Calculated properties

When Cu2Pt2Co(11-20) (space group R3m) (film thickness 4.0 Å) is calculated with r²SCAN, the surface energy is 2.01 J/m2.
When CrSi(001) (space group P4/nmm) (film thickness 10.3 Å) is calculated with LDA, the net moment is 0.53 μB/atom.
We ran r²SCAN on a (101) slab of Co4Fe2CGe2 (slab thickness ca. 12 Å, Miller indices {111} in the underlying cubic lattice, Ir substitution at the outermost Co positions) and found that its net moment is 0.85 μB/atom.
When a neutral Se vacancy (VSe) (site 1 of 4) in PtSn3S4Se4 (space group P1) (24-atom simulation cell, with respect to the elemental phases) is calculated with r²SCAN+D3(BJ), the defect formation energy is 1.68 eV.